{"compound": "Ga dangling bond (backed by three N) after H addition, near the SiO2/GaN(1-100) interface", "system": "0.7 Å from interface 2 on the GaN side", "method": "HSE06", "remark": "one site in one model; a lower structure may be missing; a form with H as a separate proton is probably lower; not checked against measurements", "H binding energy (positive if bound) relative to interstitial H 5.7 Å into GaN, Fermi level at the GaN VBM [eV]": -2.54}